Simulation summary

## Fe2Pd2Pt (#139)
DFT (r2SCAN) results
formation energy: -0.23 eV/atom